{"formula": "gas-phase dissociative electron attachment e⁻ + SnMe3Br → SnMe3⁻ + Br", "xc": "B2GP-PLYP-D3(BJ)//ωB97X-D3(BJ)", "remark": "not checked against measurements", "thermochemical threshold at 0 K [eV]": 2.15}
{"formula": "Hf(CH3NCH2)(N(CH3)2) adsorbed on Si-terminated HfSi(210) (axes b < c < a)", "xc": "r2SCAN+rVV10//rev-vdW-DF2", "remark": "the same calculation in rev-vdW-DF2 missed its lab check", "formation energy referenced to solid Hf and gas-phase CH4, NH3 and H2 [eV]": 1.93}